DFT results

RPBE//r2SCAN+rVV10 predicts that the reaction Sc(acac)3* → Sc vacancy + Sc(acac)3(g) at a top Sc atom (originally bonded to 5 F) on five-coordinate site of ScF₃(100) (cell area 1.62 nm²) (remark: not checked against measurements; a state may be metastable; includes a rearrangement of the surface; the vacancy's form may be peculiar to r2SCAN+rVV10) has a desorption energy (E_des) of the etch product of -0.34 eV.

harmonic transition-state theory on RPBE//rev-vdW-DF2 gives Mo(111): cyclo[C(CH₂CH₃)CH₂CH₂CH₂CH₂CH]* → cyclo[C(CH₂CH₃)CH₂CH₂CH₂CHCH]* + H* a log10 of the reverse reaction rate per site in s⁻¹ at unit coverages and 300 °C of 6.8 and a log10 of the reactive uptake coefficient per gas-surface collision at T = 300 °C of -9.0.

HSE06-D3//r2SCAN+rVV10 predicts that InMe3 adsorbed on Si(111), with one Cl on each top Si atom (coverage 0.87 per nm², reacted: split into InC2H6Cl (with Cl from the surface, unbound) and CH3 (on Si), 1 In-C bond opened) (remark: not checked against measurements; other products may be lower) has an energy of reactive adsorption from the gas phase, negative for exothermic adsorption of -1.55 eV.

r²SCAN predicts that a Ga atom (bonded to 4 O; 3.28 Å from the defect) at an O vacancy holding one H (charge -1; as H on metal; the missing O was bonded to 1 In, 1 Ga and 2 Zn; nearest metals Ga at 1.9 Å, Zn at 2.4 Å, Zn at 2.5 Å, In at 2.9 Å and Ga at 3.4 Å) in amorphous InGaZnO₄ cooled from the melt at 270 K/ps (remark: such values missed their lab check; a learned potential made the glass; it may ionize in a larger cell; metals trap two of the electrons, and in HSE06 such forms are almost never as stable as charge +1) has a gallium-71 quadrupolar coupling C_Q of -9.2 MHz and a quadrupolar asymmetry of 0.72.

ωB97M-V//ωB97X-D3(BJ) predicts that the gas-phase reaction MoH2Cp2 + HOSiH2OSiH2OH → MoH(OSiH2OSiH2OH)Cp2 + H2 (second reactant: a molecular model of a pair of neighbouring silanols; surface modeled: silica) has an Eckart-barrier tunneling enhancement factor at the highest saddle point at 100 °C of 1.2, an Eckart-barrier tunneling enhancement factor at the highest saddle point at 200 °C of 1.1, an Eckart-barrier tunneling enhancement factor at the highest saddle point at 300 °C of 1.1 and an Eckart-barrier tunneling enhancement factor at the highest saddle point at 400 °C of 1.1.

ωB97M-V//r2SCAN+rVV10 gives the ligand transfer F* + Al(CH3)3 → CH3* + AlF(CH3)2, which hands CH3 to a top Ga atom (originally bonded to 3 F and 2 O) on fluorinated β-Ga2O3(010), with 11.6 F per nm² (1.37 nm² cell) (remark: r2SCAN+rVV10 missed its lab check on barriers; a ligand has nearly transferred in the adsorbed state; the saddle may be that of another motion; the surface is metastable, as it has a lower form) an activation energy from the adsorbed state of 0.18 eV.

r2SCAN+rVV10 gives the reaction O-H* + Cu(acac)2 → O-Cu(acac)* + Hacac (first ligand exchange) on α-cristobalite SiO₂(101) with 4.9 single Si-OH groups per nm² (surface supercell of 1.63 nm²) (remark: not checked against measurements) a reactant adsorption energy (negative if bound) of -1.43 eV, an E(separated products) − E(separated reactants) of 0.17 eV, an overall reaction energy at the best site found, separated reactants to separated products of 0.11 eV, a reaction energy ΔE, separated reactants → adsorbed products (before desorption) of -1.11 eV and an energy needed to release the adsorbed product into the gas phase of 1.27 eV.

ωB97M-V//PBE0-D3(BJ) gives gaseous Cr(CO)5(PEt3) a ground-state spin multiplicity of 1.

GGA-PBEsol gives the Al vacancy on Al-terminated L12 Al3Lu(110) (unreconstructed surface, lowest-energy termination) (remark: not checked against measurements; this ideal face wouldn't be stable in equilibrium) an effective formation energy at 300 °C relative to the stoichiometric bulk crystal of 0.39 eV.

scalar-relativistic r2SCAN predicts that the carbon–vanadium neutral-atom pair in isolation (lowest-lying state found, measured from the free-atom dissociation limit) (remark: not checked against measurements) has a two-body interaction energy at 0.35 Å separation of 857.1 eV, a two-body interaction energy at 0.4 Å separation of 617.3 eV, a two-body interaction energy at 0.45 Å separation of 457.5 eV and a two-body interaction energy at 0.5 Å separation of 342.6 eV.

r2SCAN + defect scattering theory gives the point defect V_Os in AlOs (space group Pm3̄m, no. 221) (remark: not checked against measurements; spin-orbit coupling would change it) a specific residual resistivity (dilute limit) of 7.19 μΩ cm per at.%.

r2SCAN+rVV10 gives thiophene adsorbed on hydroxylated anatase TiO2(001), with 4.7 terminal OH per nm² (associative (non-dissociative) adsorption at 0.78 nm⁻²) (remark: the real surface's reconstruction is left out) a deformation energy of the surface of 0.03 eV, an adsorbate contribution to the deformation energy of 0.00 eV, an interaction energy of the deformed adsorbate and surface of -0.59 eV and a nonlocal dispersion contribution to the adsorption energy of -0.28 eV.

scalar-relativistic LDA predicts that the tin–xenon neutral-atom pair in isolation (lowest-energy electronic solution found, classical scattering integral over the repulsive part of the pair potential, energy as ECM) (remark: not checked against measurements) has a momentum-transport cross section for collisions at 100 eV of 5.98 Å², a momentum-transport cross section for collisions at 300 eV of 3.75 Å², a momentum-transport cross section for collisions at 1000 eV of 2.12 Å² and a momentum-transport cross section for collisions at 3000 eV of 1.13 Å².

HSE06 at r2SCAN's lattice gives the (C_O + W_In) complex in cubic indium(III) oxide (charge +1, C1 symmetry, local vibrational mode: the 2nd highest of 2, mostly of atoms other than the defect's C) (remark: its lab check passed, but had no case like this; may lie within the host's longitudinal optical band) a harmonic wavenumber of 673 cm⁻¹.

PBEsol on rescaled r2SCAN geometries gives an extra F atom in amorphous Ti35Si22N43 (in one cell, at the most stable site, with nearby atoms Ti 2.01, Ti 2.02, Si 2.32 Å away, without zero-point energy) (remark: not checked against measurements; the glass itself settled at a site, which makes this unsure; a learned potential made the glass) an absorption energy per atom at the most stable site relative to F₂ gas of -4.01 eV.

PBEsol ΔSCF on r2SCAN+rVV10 geometries gives a B atom (in B2H6; bonded to 4 H, and to Hf of the surface) of reacted B2H6 (rearranged) on HfO₂(1̄11) (monoclinic, clean surface) (adsorbate coverage of 0.76 per nm²) (remark: not checked against measurements; other products may be lower) a ΔBE(B 1s) vs. B bonded to 4 H and B in B₂H₆(g) of -3.22 eV.

transition-state theory on r2SCAN-D4//PBE0-D3(BJ) gives the gas-phase reaction Si(nPr)(OMe)3 + H2O → Si(OH)(OMe)3 + C3H8 (remark: not checked against measurements; the barrier from the reactants' complex may be much higher) a log10 of the reaction frequency per molecule (s⁻¹) in 100 Pa of co-reactant at 200 °C of -15.5, a log10 of the reaction frequency per molecule (s⁻¹) in 100 Pa of co-reactant at 300 °C of -12.6 and a log10 of the reaction frequency per molecule (s⁻¹) in 100 Pa of co-reactant at 400 °C of -10.5.

HSE06 (partly with r2SCAN force constants) + T-matrix gives the point defect Sb_B in cubic boron phosphide (electrically neutral) (remark: not checked against measurements; rough, as its electronic state depends on the k-points) a resonant frequency of phonon–defect scattering of 2.3 THz.

RPBE//rev-vdW-DF2 gives CHCF adsorbed on Ir(111) (remark: the same calculation in rev-vdW-DF2 missed its lab check) a binding energy to the surface (negative if bound) of -2.94 eV and a ΔEf (vs. CH₄(g), HF(g), H₂(g)) of 3.10 eV.

binary-encounter-Bethe (BEB) theory on Hartree-Fock orbitals with an ωB97M-V threshold predicts that gaseous SiF (name: fluorosilylidyne radical) (remark: not checked against measurements) has an electron ionization (EI) cross-section peak energy of 66 eV.

r2SCAN+rVV10 gives a proton bound to O at the 180° domain wall on (110) in polar orthorhombic (Pca21) Hf0.5Zr0.5O2 (with the tetragonal pattern reversed and the polar layers in register, cations ordered in planes that alternate along c, charge +1, defect at (0.25, 0.25, 0.25) of the non-polar parent's cell, 4-fold O site, one defect per 74 Å² of wall, wall moving with oxygen crossing the cation plane) (remark: not checked against measurements; depends on the cell's width) a domain-wall propagation barrier in the absence of the defect, at equal wall area of 0.245 eV.

rev-vdW-DF2//r2SCAN+rVV10 gives the reaction [C4H12NSi]* + Mo(cht)(CO)3 → [C4H12NSi]Mo(cht)(CO)2* + CO (Mo(cht)(CO)3 = tricarbonyl(cycloheptatriene)molybdenum) at a full inhibitor layer of bis(dimethylamino)dimethylsilane (bound by SiMe2(NMe2)2 + H* → SiC4H12N* + C2H7N; 1.8 per nm²) on a-Al₂O₃ slab with 7.2 surface OH per nm² (supercell area of 1.11 nm²) (remark: not checked against measurements; a spectator ligand has slipped on or left its metal; an unconfirmed saddle; one patch of a glass that a learned potential made; the slab has a lower form) a transition-state energy referenced to the reactants at infinite separation of 1.28 eV and an activation barrier from the adsorbed state of 1.89 eV.

r²SCAN predicts that the (0001) Shockley partial with b = 1/3⟨1-100⟩ and 30° character in aluminum nitride (space group P6₃mc, no. 186) (Burgers vector 1/3⟨1-100⟩, line along ⟨11-20⟩, glide plane (0001), core structure: Al core: glide set, with its core atoms paired along the line; N core: glide set, unreconstructed, dipole array with cores 14 Å apart) (remark: not checked against measurements; the cell has little or no gap, so it may not be converged) has a min. bond angle (N core) of 97 degrees and an upper limit of the bond-angle range at the N core of 133 degrees.

r²SCAN predicts that a Zn atom (with a share of the trapped electrons; neighbours O at 1.92 and 1.97 Å; nearest metal Zn at 2.39 Å; 1.49 Å from the defect) at an O vacancy (charge 0; the missing O was bonded to 4 Zn; nearest metals Zn at 1.5 Å, Zn at 1.8 Å, Zn at 1.9 Å, Zn at 2.8 Å and Zn at 3.3 Å) in amorphous InGaZnO_x (In/Ga/Zn molar ratio 1/1/4) (remark: a learned potential made the glass) has a Δns in the atomic sphere relative to the same atom without the defect of 0.11.

r2SCAN+rVV10//rev-vdW-DF2 gives N/δ-Ni₂Si(100), Ni-terminated, axes b < a < c (A = 1.05 nm²) (remark: not checked against measurements; the surface itself rearranges) an adlayer formation energy per adsorbate at 5.7/nm², with gas-phase N₂ as the reference state of 0.23 eV.

r2SCAN+rVV10//rev-vdW-DF2 gives surface-bound SiH₃F on PtSi (011) in the b < a < c axis setting, Si-terminated (remark: the same calculation in rev-vdW-DF2 missed its lab check) a binding energy to the surface (negative if bound) of -0.28 eV and a ΔEf (vs. HF(g), SiH₄(g), H₂(g)) of -1.43 eV.

ωB97M-V//ωB97X-D3(BJ) predicts that the electron-induced loss of a singly charged chlorine cation from gas-phase ZrCl₃(OAc) leaving neutral ZrCl₂(OAc) and 2 free electrons (remark: not checked against measurements) has a thermochemical reaction threshold ΔE(0 K) of 17.67 eV.

CCSD(T)//ωB97X-D3(BJ) gives the gas-phase dissociative electron attachment e⁻ + ZnMe(NSi2H6) → ZnMe + NSi2H6⁻ (remark: not checked against measurements) a thermochemical reaction threshold ΔE(0 K) of 1.29 eV.

HSE06 on r2SCAN geometries gives a Ga atom (bonded to 4 O; 3.27 Å from the defect) at an O vacancy (charge +2; the missing O was bonded to 1 In, 1 Ga and 1 Zn; nearest metals Zn at 2.4 Å, In at 2.9 Å, Ga at 3.2 Å, Ga at 3.3 Å and Ga at 3.4 Å) in amorphous InGaZnO_x (In/Ga/Zn molar ratio 1/3/2) (remark: such values missed their lab check; a learned potential made the glass) a gallium-71 quadrupolar coupling C_Q of 24.1 MHz.

rev-vdW-DF2 gives the band of the N-H stretch of hydrogen-bonded NH bonded to two Si (one mode per cell) at the reacting site after the step N-H* + SiH3(NiPr2) → N-SiH3* + HNiPr2 on β-Si3N4(0001) with 6.0 NH2 and 6.0 NH per nm² (1.5 nm² cell) (remark: not checked against measurements; the product may have lower forms) an IR band intensity per simulation cell (electric field along the surface normal) of 35 km/mol.

ωB97X-D3(BJ) gives gaseous CdS⁻ (doublet, anion of: cadmium monosulfide) a R_Cd–S of 2.321 Å.

PBEsol on r2SCAN geometries gives amorphous Ta₄N with one Ta atom replaced by W (average over sites) (remark: not checked against measurements; a learned potential made the glass) an E_sub (vs. bulk W and bulk Ta) of 0.49 eV.